Relaxed structures from a DFT study of Ga on As's site at the As core of the perfect 60° dislocation in GaAs (F-43m)

They can include metastable forms and reference structures, such as a clean host or a free molecule. Learned potentials proposed many of the starting structures, and made any amorphous part.

The defect in the dipole's cell (As287Ga289, charge -1, net moment 1 μB), relaxed in r2SCAN:
576
Lattice="18.9511 -19.7375 -0.8986 22.6495 19.7375 0.508 0 0 16.0337" pbc="T T T"
As 24.826 -0.434 -0.226
As 23.018 -3.71 0.016
Ga 18.337 -2.878 -0.001
Ga 25.323 -2.871 0.018
Ga 23.186 -6.175 0.146
As 16.1 -3.75 0.084
As 20.64 -16.864 0.21
Ga 23.031 -16.044 0.222
As 23.204 -13.572 0.243
As 25.615 -10.29 0.239
Ga 20.937 -9.457 0.226
As 20.879 -6.995 0.165
As 27.961 -6.925 0.211
Ga 16.271 -6.19 0.221
As 30.336 -3.435 0.191
Ga 16.123 -16.036 0.268
As 16.28 -13.581 0.326
Ga 25.581 -12.792 0.273
Ga 18.588 -12.744 0.268
As 18.63 -10.287 0.267
Ga 27.959 -9.449 0.278
Ga 30.3 -5.995 0.275
Ga 14.074 -9.477 0.383
As 14.015 -7.056 0.385
Ga 11.643 -3.003 0.4
As 11.108 -0.637 0.366
As 11.789 -10.286 0.508
Ga 32.873 -2.738 0.495
Ga 9.476 -6.365 0.616
As 7.163 -7.047 0.719
As 9.472 -3.983 0.733
As 40.42 -0.437 0.662
As 33.499 -0.316 0.737
Ga 35.91 0.447 0.693
As 36.459 2.869 0.837
Ga 5.146 -2.873 0.862
Ga 1.193 0.441 1.047
Ga 8.02 0.385 0.956
Ga 32.14 3.973 1.007
Ga 34.449 7.046 0.959
As 5.658 -0.469 1.057
As 29.904 3.113 1.143
As 32.135 6.361 1.059
Ga 8.893 2.74 1.202
Ga 27.564 7.078 1.24
Ga 29.817 10.284 1.161
Ga 11.301 3.378 1.281
As 11.349 5.981 1.267
Ga 13.645 6.93 1.334
As 13.668 9.454 1.28
As 27.525 9.498 1.255
Ga 25.325 13.582 1.336
Ga 25.448 3.744 1.413
As 18.408 6.153 1.411
As 25.317 6.19 1.353
Ga 20.711 6.982 1.405
As 20.669 9.443 1.377
Ga 16.005 10.278 1.351
Ga 22.972 10.279 1.35
As 23.023 12.734 1.378
As 16.066 12.766 1.355
Ga 18.424 13.561 1.397
As 25.485 16.029 1.413
As 14.44 -0.536 1.55
As 16.264 2.838 1.471
As 23.215 2.861 1.506
Ga 18.559 3.685 1.496
As 18.619 16.024 1.457
Ga 20.993 16.865 1.464
Ga 16.67 0.39 1.667
Ga 23.621 0.421 1.734
As 21.367 -0.441 1.753
As 28.275 -0.357 1.774
As 19.522 -3.717 2.025
Ga 21.797 -2.882 1.989
As 26.606 -3.658 2.067
Ga 14.931 -2.917 2.069
Ga 28.95 -2.771 2.124
Ga 30.268 0.906 2.066
Ga 19.536 -16.027 2.223
Ga 22.054 -12.744 2.244
As 22.101 -10.274 2.232
Ga 24.434 -9.46 2.231
As 17.425 -7.013 2.225
As 24.393 -6.981 2.165
Ga 19.704 -6.172 2.16
Ga 26.72 -6.14 2.191
As 17.196 -16.884 2.259
As 19.717 -13.568 2.264
Ga 15.187 -12.728 2.344
As 29.125 -10.32 2.302
Ga 17.491 -9.459 2.275
As 31.478 -6.884 2.311
As 15.205 -10.294 2.372
Ga 12.873 -6.255 2.405
As 12.748 -3.844 2.385
Ga 10.643 -9.516 2.535
Ga 33.853 -6.12 2.455
As 34.013 -3.634 2.506
As 10.617 -7.118 2.592
Ga 36.448 -2.861 2.569
Ga 6.08 -6.194 2.747
As 36.965 -0.431 2.686
Ga 39.349 0.421 2.676
As 6.166 -3.762 2.841
Ga 8.464 -3.042 2.76
Ga 32.57 0.733 2.786
Ga 35.464 3.792 2.861
As 35.544 6.214 2.941
As 9.069 -0.656 3.041
As 2.264 -0.417 3.045
As 33.173 3.088 2.98
Ga 4.644 0.451 3.072
As 5.202 2.863 3.127
Ga 7.699 3.608 3.106
Ga 31 7.12 3.086
As 30.968 9.521 3.142
Ga 28.762 3.908 3.165
As 7.762 6.119 3.205
As 28.721 6.315 3.226
Ga 10.146 6.88 3.227
As 12.708 2.722 3.317
As 24.117 9.459 3.346
Ga 12.489 10.319 3.261
Ga 26.398 10.312 3.276
As 26.43 12.748 3.323
Ga 13.163 0.269 3.443
As 26.6 2.915 3.423
Ga 15.004 3.634 3.443
As 14.887 6.124 3.359
As 21.887 6.162 3.414
Ga 17.206 6.967 3.402
Ga 24.164 7.01 3.361
As 17.183 9.447 3.364
Ga 19.509 10.265 3.381
As 19.571 12.731 3.398
Ga 21.899 13.566 3.393
Ga 24.429 16.892 3.437
As 19.774 2.859 3.526
Ga 22.044 3.705 3.495
As 22.093 16.023 3.458
As 17.902 -0.445 3.72
Ga 20.16 0.412 3.715
Ga 27.044 0.499 3.725
As 24.826 -0.433 3.782
As 23.018 -3.71 4.023
Ga 18.337 -2.878 4.006
Ga 25.323 -2.871 4.026
As 16.101 -3.751 4.09
As 20.629 -16.862 4.227
Ga 23.013 -16.035 4.212
Ga 20.937 -9.456 4.233
As 20.879 -6.994 4.173
As 27.961 -6.919 4.221
Ga 16.272 -6.19 4.228
Ga 23.186 -6.174 4.154
As 30.337 -3.433 4.2
Ga 16.123 -16.035 4.276
As 16.281 -13.581 4.334
As 23.198 -13.563 4.252
Ga 25.563 -12.75 4.277
Ga 18.588 -12.743 4.274
As 18.63 -10.286 4.275
As 25.608 -10.26 4.258
Ga 27.959 -9.442 4.285
Ga 30.301 -5.992 4.284
Ga 14.075 -9.476 4.39
As 14.015 -7.054 4.39
Ga 11.647 -3.001 4.409
As 11.143 -0.629 4.378
As 11.79 -10.285 4.514
Ga 32.873 -2.737 4.503
Ga 9.472 -6.345 4.613
As 7.164 -7.042 4.727
As 9.465 -3.957 4.729
As 40.419 -0.437 4.672
As 33.499 -0.316 4.746
Ga 35.91 0.447 4.702
As 36.459 2.869 4.845
Ga 5.176 -2.845 4.873
Ga 32.139 3.973 5.015
Ga 34.449 7.047 4.966
As 5.726 -0.435 5.067
Ga 1.192 0.441 5.054
Ga 8.164 0.368 5.053
As 32.135 6.362 5.066
As 8.825 2.777 5.182
As 29.904 3.113 5.151
Ga 27.565 7.08 5.248
Ga 29.818 10.288 5.168
Ga 11.363 3.438 5.276
As 11.321 5.998 5.264
Ga 13.652 6.916 5.337
As 13.66 9.443 5.287
As 27.526 9.5 5.263
Ga 25.335 13.594 5.344
Ga 25.448 3.745 5.421
As 18.412 6.154 5.419
As 25.318 6.191 5.361
Ga 20.714 6.984 5.413
As 20.673 9.446 5.385
Ga 16.001 10.27 5.359
Ga 22.976 10.284 5.359
As 23.03 12.74 5.386
As 16.063 12.76 5.364
Ga 18.422 13.557 5.405
As 25.508 16.043 5.422
As 16.274 2.836 5.484
As 23.216 2.861 5.515
Ga 18.568 3.688 5.51
As 18.618 16.022 5.466
Ga 20.992 16.864 5.473
As 14.457 -0.539 5.559
Ga 16.685 0.388 5.681
Ga 23.622 0.422 5.743
As 21.368 -0.441 5.761
As 28.275 -0.356 5.782
As 19.523 -3.717 6.033
Ga 21.797 -2.882 5.998
As 26.606 -3.657 6.076
Ga 14.935 -2.923 6.077
Ga 28.949 -2.771 6.132
Ga 30.268 0.907 6.073
Ga 19.528 -16.024 6.234
As 22.098 -10.27 6.243
Ga 24.427 -9.446 6.247
As 17.425 -7.013 6.233
As 24.391 -6.971 6.18
Ga 19.704 -6.172 6.168
Ga 26.72 -6.138 6.201
As 17.191 -16.883 6.27
As 19.714 -13.565 6.274
Ga 22.048 -12.739 6.252
As 29.121 -10.322 6.31
Ga 17.491 -9.459 6.283
As 31.476 -6.889 6.319
Ga 15.187 -12.727 6.352
As 15.205 -10.293 6.379
Ga 12.875 -6.257 6.411
As 12.75 -3.846 6.394
Ga 10.642 -9.51 6.537
Ga 33.852 -6.123 6.463
As 34.011 -3.636 6.514
As 10.614 -7.11 6.589
Ga 36.447 -2.862 6.577
As 36.964 -0.431 6.695
Ga 39.347 0.421 6.685
Ga 6.076 -6.201 6.757
Ga 8.461 -3.083 6.786
Ga 32.569 0.733 6.794
As 6.159 -3.772 6.854
Ga 35.462 3.792 6.868
As 35.544 6.213 6.948
As 2.275 -0.415 7.048
As 33.171 3.088 6.987
As 9.052 -0.72 7.084
Ga 4.662 0.438 7.07
As 5.207 2.866 7.114
Ga 31 7.12 7.094
As 30.968 9.521 7.149
Ga 7.666 3.618 7.171
Ga 28.763 3.908 7.173
As 7.763 6.114 7.188
As 28.722 6.315 7.234
Ga 10.146 6.88 7.247
As 12.679 2.707 7.327
Ga 12.489 10.314 7.27
Ga 26.397 10.31 7.284
As 26.428 12.744 7.332
Ga 13.155 0.242 7.44
As 26.602 2.916 7.43
Ga 14.997 3.632 7.44
As 14.883 6.12 7.368
As 21.888 6.161 7.422
Ga 17.208 6.964 7.409
Ga 24.164 7.01 7.37
As 17.181 9.444 7.372
As 24.116 9.458 7.355
Ga 19.509 10.264 7.389
As 19.572 12.73 7.406
Ga 21.901 13.566 7.4
Ga 24.436 16.892 7.442
As 19.778 2.858 7.536
Ga 22.047 3.705 7.505
As 22.098 16.023 7.465
As 17.908 -0.447 7.732
Ga 20.165 0.41 7.726
Ga 27.045 0.499 7.733
As 24.826 -0.433 7.79
As 23.018 -3.707 8.034
Ga 18.34 -2.88 8.016
Ga 25.323 -2.871 8.035
As 16.104 -3.754 8.099
As 20.642 -16.861 8.226
Ga 23.029 -16.033 8.222
Ga 20.934 -9.455 8.244
As 20.878 -6.993 8.183
As 27.96 -6.925 8.229
Ga 16.273 -6.193 8.237
Ga 23.184 -6.171 8.167
As 30.336 -3.437 8.208
Ga 16.115 -16.034 8.284
As 16.279 -13.58 8.343
As 23.196 -13.563 8.259
Ga 25.564 -12.772 8.287
Ga 18.586 -12.74 8.284
As 18.628 -10.284 8.284
As 25.611 -10.277 8.26
Ga 27.959 -9.448 8.297
Ga 30.3 -5.996 8.293
Ga 14.075 -9.477 8.398
As 14.015 -7.056 8.398
Ga 11.647 -3.018 8.422
As 11.139 -0.645 8.387
As 11.789 -10.285 8.517
Ga 32.871 -2.739 8.511
Ga 9.477 -6.368 8.626
As 7.164 -7.049 8.735
As 9.473 -3.989 8.742
As 40.425 -0.437 8.677
Ga 35.906 0.447 8.709
As 33.496 -0.317 8.754
Ga 5.172 -2.854 8.885
As 36.454 2.87 8.854
Ga 32.139 3.973 9.023
Ga 34.448 7.047 8.972
As 5.711 -0.441 9.082
Ga 8.143 0.33 9.075
Ga 1.2 0.441 9.058
As 32.135 6.361 9.074
As 8.83 2.74 9.173
As 29.904 3.112 9.159
Ga 29.817 10.283 9.177
Ga 11.368 3.442 9.297
As 11.32 5.996 9.278
Ga 27.565 7.078 9.256
As 13.659 9.441 9.297
As 27.526 9.497 9.272
Ga 25.451 3.744 9.429
As 18.409 6.152 9.428
As 25.318 6.189 9.369
Ga 13.655 6.915 9.351
Ga 20.713 6.982 9.421
As 20.671 9.444 9.393
Ga 16.001 10.268 9.368
Ga 22.974 10.283 9.367
As 23.028 12.739 9.395
As 16.063 12.759 9.372
Ga 18.422 13.556 9.413
Ga 25.333 13.591 9.353
As 25.503 16.041 9.431
As 16.262 2.833 9.486
As 23.22 2.86 9.522
Ga 18.561 3.685 9.513
As 18.619 16.021 9.473
Ga 20.995 16.864 9.479
As 14.452 -0.544 9.565
Ga 16.681 0.385 9.688
As 21.369 -0.441 9.772
As 28.275 -0.358 9.79
Ga 23.624 0.421 9.752
As 19.524 -3.718 10.043
Ga 21.798 -2.881 10.008
As 26.606 -3.659 10.084
Ga 14.936 -2.928 10.085
Ga 28.949 -2.772 10.141
Ga 30.268 0.905 10.083
Ga 19.529 -16.024 10.234
As 17.424 -7.013 10.243
As 24.393 -6.982 10.186
Ga 19.703 -6.173 10.178
Ga 26.719 -6.142 10.21
As 17.192 -16.883 10.272
As 19.714 -13.565 10.281
Ga 22.05 -12.74 10.265
As 22.099 -10.273 10.251
As 29.121 -10.328 10.321
Ga 17.489 -9.459 10.293
Ga 24.432 -9.462 10.256
As 31.475 -6.891 10.328
Ga 15.186 -12.727 10.361
As 15.203 -10.293 10.389
Ga 12.876 -6.263 10.421
As 12.753 -3.852 10.406
Ga 10.645 -9.523 10.547
Ga 33.851 -6.124 10.472
As 34.011 -3.637 10.522
As 10.62 -7.128 10.6
Ga 36.447 -2.863 10.584
As 36.963 -0.432 10.7
Ga 39.346 0.421 10.688
Ga 6.075 -6.208 10.764
Ga 8.462 -3.104 10.79
Ga 32.569 0.734 10.803
As 6.158 -3.78 10.863
Ga 35.461 3.794 10.878
As 33.17 3.089 10.997
As 35.542 6.216 10.957
As 9.049 -0.743 11.093
As 2.267 -0.417 11.057
Ga 4.652 0.431 11.088
As 5.202 2.858 11.127
Ga 31 7.117 11.102
Ga 7.659 3.604 11.165
Ga 28.763 3.906 11.182
As 7.765 6.099 11.199
As 28.721 6.312 11.242
As 30.969 9.517 11.158
As 12.678 2.701 11.341
Ga 10.147 6.873 11.269
Ga 12.488 10.311 11.282
Ga 26.395 10.307 11.292
As 26.426 12.741 11.34
As 26.601 2.914 11.44
Ga 14.997 3.63 11.449
As 14.883 6.119 11.38
As 21.887 6.16 11.43
Ga 17.208 6.963 11.419
Ga 24.164 7.008 11.378
As 17.18 9.442 11.381
As 24.115 9.457 11.363
Ga 19.508 10.263 11.398
As 19.57 12.729 11.414
Ga 21.899 13.565 11.409
Ga 13.155 0.232 11.45
As 19.779 2.857 11.538
Ga 22.048 3.704 11.509
As 22.094 16.022 11.473
Ga 24.431 16.89 11.451
As 17.904 -0.448 11.74
Ga 20.162 0.41 11.733
Ga 27.045 0.497 11.742
As 24.826 -0.434 11.8
As 23.019 -3.711 12.042
Ga 18.339 -2.88 12.024
Ga 25.323 -2.872 12.044
As 16.103 -3.754 12.109
As 20.627 -16.864 12.229
Ga 23.008 -16.036 12.229
As 20.879 -6.995 12.191
As 27.96 -6.927 12.238
Ga 16.272 -6.193 12.247
Ga 23.186 -6.176 12.173
As 30.336 -3.437 12.216
Ga 16.122 -16.035 12.292
As 23.197 -13.569 12.269
Ga 25.573 -12.796 12.313
Ga 18.587 -12.743 12.293
As 18.628 -10.286 12.293
As 25.614 -10.292 12.271
Ga 20.935 -9.458 12.254
Ga 27.959 -9.452 12.31
Ga 30.299 -5.997 12.302
As 16.28 -13.581 12.351
Ga 14.074 -9.478 12.408
As 14.015 -7.057 12.41
Ga 11.646 -3.021 12.432
As 11.137 -0.649 12.397
As 11.789 -10.286 12.532
Ga 32.873 -2.739 12.519
Ga 9.48 -6.383 12.631
As 7.163 -7.054 12.743
As 9.476 -4.006 12.745
As 40.414 -0.438 12.683
Ga 35.91 0.447 12.717
As 33.499 -0.317 12.762
Ga 5.169 -2.857 12.892
As 36.459 2.87 12.861
Ga 32.139 3.973 13.033
Ga 34.448 7.046 12.984
As 5.707 -0.447 13.093
Ga 8.149 0.314 13.08
Ga 1.184 0.439 13.063
As 32.134 6.361 13.084
As 8.831 2.722 13.155
As 29.904 3.112 13.169
Ga 29.816 10.279 13.184
Ga 11.379 3.431 13.324
As 11.32 5.989 13.295
Ga 27.564 7.075 13.264
As 13.658 9.439 13.307
As 27.524 9.494 13.28
Ga 25.448 3.743 13.438
As 18.411 6.153 13.436
As 25.316 6.188 13.378
Ga 13.652 6.912 13.364
Ga 20.713 6.983 13.429
As 20.671 9.444 13.402
Ga 16 10.268 13.377
Ga 22.974 10.282 13.375
As 23.027 12.738 13.403
As 16.062 12.758 13.38
Ga 18.421 13.556 13.421
Ga 25.331 13.589 13.361
As 25.5 16.038 13.439
As 16.277 2.836 13.488
As 23.215 2.86 13.531
Ga 18.57 3.686 13.515
As 18.615 16.02 13.481
Ga 20.989 16.863 13.487
As 14.446 -0.542 13.581
Ga 16.676 0.387 13.695
As 21.367 -0.442 13.779
As 28.275 -0.358 13.799
Ga 23.621 0.42 13.76
Ga 21.797 -2.883 14.015
As 19.522 -3.718 14.051
As 26.606 -3.659 14.092
Ga 14.934 -2.924 14.093
Ga 28.949 -2.772 14.149
Ga 30.269 0.905 14.091
Ga 19.535 -16.027 14.249
As 24.393 -6.983 14.193
Ga 19.703 -6.173 14.186
Ga 26.72 -6.141 14.217
As 17.196 -16.884 14.283
As 19.716 -13.567 14.29
Ga 22.053 -12.745 14.277
As 22.1 -10.276 14.259
As 29.121 -10.334 14.329
Ga 17.49 -9.459 14.302
Ga 24.433 -9.463 14.262
As 17.424 -7.013 14.252
As 31.475 -6.89 14.336
Ga 15.187 -12.728 14.37
As 15.204 -10.294 14.398
Ga 12.873 -6.262 14.431
As 12.752 -3.851 14.416
Ga 33.851 -6.123 14.48
As 34.011 -3.636 14.53
Ga 10.643 -9.518 14.561
As 10.616 -7.121 14.616
Ga 36.447 -2.862 14.593
As 36.964 -0.431 14.71
Ga 39.348 0.421 14.701
Ga 6.072 -6.212 14.77
Ga 8.461 -3.127 14.788
Ga 32.57 0.733 14.811
As 6.153 -3.786 14.869
Ga 35.464 3.792 14.886
As 33.172 3.088 15.005
As 35.544 6.214 14.967
As 9.021 -0.773 15.102
As 2.245 -0.422 15.061
Ga 4.617 0.428 15.086
As 5.17 2.844 15.121
Ga 30.999 7.119 15.112
Ga 7.646 3.487 15.191
Ga 28.762 3.906 15.191
As 7.776 6.044 15.218
As 30.968 9.519 15.168
As 28.721 6.313 15.251
Ga 10.149 6.86 15.297
Ga 12.486 10.312 15.292
Ga 26.394 10.304 15.3
As 26.423 12.737 15.348
As 12.712 2.722 15.364
As 26.6 2.915 15.448
Ga 15.009 3.633 15.444
As 14.886 6.123 15.391
As 21.885 6.16 15.439
Ga 17.206 6.966 15.426
Ga 24.162 7.007 15.386
As 17.182 9.445 15.39
As 24.113 9.455 15.372
Ga 19.508 10.264 15.406
As 19.57 12.73 15.423
Ga 21.898 13.564 15.417
Ga 13.135 0.258 15.455
Ga 22.043 3.704 15.52
As 22.089 16.021 15.481
Ga 24.423 16.886 15.457
As 19.773 2.858 15.55
As 17.902 -0.445 15.748
Ga 20.16 0.411 15.741
Ga 27.044 0.498 15.751
